amorphous InGaZnO4 of low density (5.53 g/cm³), Zn atom (bonded to 5 O; to 4 O without the defect; 3.97 Å from the defect) at an O vacancy (charge +2; the missing O was bonded to 2 In and 1 Ga; nearest metals In at 2.1 Å, In at 2.5 Å, Ga at 2.6 Å, Ga at 3.2 Å and Zn at 3.6 Å) by r2SCAN (remark: such values missed their lab check; a learned potential made the glass; includes a lasting rearrangement of the glass) → zinc-67 quadrupolar coupling C_Q -28.6 MHz, electric field gradient asymmetry parameter 0.33